zinc interstitial in amorphous SnO₂, EF = (E_VBM + E_CBM)/2 by r²SCAN+rVV10 on r²SCAN geometries (remark: not checked against measurements; a learned potential made the glass) → most stable charge state 2 e
elementary step Al(C₂H₅)₃* → Al(C₂H₅)₂* + C₂H₅* over the Al termination of RuAl(100) in the presence of preadsorbed chlorine (5.6 atoms/nm²), 1.07 nm² surface supercell by harmonic transition-state theory on rev-vdW-DF2 (remark: this method missed its lab check on clean surfaces' barriers; the search may have missed a lower arrangement of the layer; any barrier to entering the layer is left out; may be too fast, as any rise to the separated fragments isn't counted) → log10 of the reaction probability per collision from the gas (300 °C, if the layer doesn't block it) 0.0
MoCp2Cl2 adsorbed on Mo(110) precovered with 9.1 NH per nm², 1.75 nm² surface supercell by rev-vdW-DF2 (remark: the layer rearranges into a higher form than its reference, and a lower one may exist; an adsorbed state may be short-lived; the layer has a lower arrangement that the search missed) → net Bader charge on the adsorbate -1.00 e, work function change on adsorption 0.19 eV, highest harmonic wavenumber of the adsorbate 3155 cm-1
slab of Si(111) whose top-layer atoms are each capped with one H, etch step (*Si)SiBr3 + HF(g) → *SiH + SiBr3F(g) (HF breaking the last Si-Si back bond), 1.15 nm² supercell by r²SCAN+rVV10 (remark: its k-points omit Γ, so the gap may be too wide) → highest occupied level of the slab (before the step, relative to vacuum) -5.34 eV, lowest unoccupied level of the slab (before the step, relative to vacuum) -3.91 eV, highest occupied level of the slab (after the step, with any gaseous product gone, relative to vacuum) -5.05 eV, lowest unoccupied level of the slab (after the step, with any gaseous product gone, relative to vacuum) -3.62 eV
amorphous InGaZnO4 (cooled at 3 K/ps), O atom (of a hydroxyl; neighbours Ga at 1.94 Å (which has 5 O), In at 2.29 Å (6 O), In at 2.62 Å (6 O); H at 0.972 Å; 0.97 Å from the defect) at interstitial H (charge +1; as a hydroxyl; nearest metals Ga at 2.5 Å, In at 2.7 Å, Ga at 2.9 Å, In at 3.1 Å and Zn at 3.1 Å) by r²SCAN with a full core hole (remark: such values missed their lab check; a learned potential made the glass) → shift of the onset of the O K-edge absorption (relative to the same atom without the defect) 1.87 eV, shift of the centroid of the O K-edge absorption (relative to the same atom without the defect) 0.76 eV
the intermediate in the aqueous oxidation of the Si-C bond of Si(OSiH3)(OH)2-CH3 (a cluster model of a low-k organosilicate) by peracetic acid, 3 further explicit waters, etchant at 1 mol/L, multistep oxidation; at this point: adduct by ωB97M-V/SMD//B3LYP-D4 → Si-C Wiberg bond order (bond to the leaving group) 0.78, intrinsic atomic orbital charge on the central Si 1.77 e, intrinsic atomic orbital charge on the leaving C -0.92 e
gas-phase dissociative ionization e⁻ + SiH(NMe2)3 → Si(NMe2)3⁺ + H + 2 e⁻ by CCSD(T)//ωB97X-D3(BJ) (remark: not checked against measurements) → thermochemical threshold energy at 0 K 8.84 eV
amorphous In-Ga-Zn oxide (In:Ga:Zn = 3:1:2), Zn atom (bonded to 4 O; 3.59 Å from the defect) at interstitial H (charge -1; as a hydroxyl; nearest metals Ga at 2.6 Å, In at 2.7 Å, In at 2.7 Å, Zn at 2.8 Å and Zn at 2.8 Å) by HSE06 on r²SCAN geometries (remark: such values missed their lab check; a learned potential made the glass; metals trap two of the electrons, and in HSE06 such forms are almost never as stable as charge +1; includes a lasting rearrangement of the glass) → quadrupole coupling C_Q of ⁶⁷Zn -21.0 MHz